Pb8Bi4IBr3 in R-3m by hybrid DFT (HSE06) (remark: doubtful: it includes the strain energy of another functional's geometry) → alloy formation enthalpy from the R-3m parent compounds Pb2BiI and Pb2BiBr 3.300 meV per atom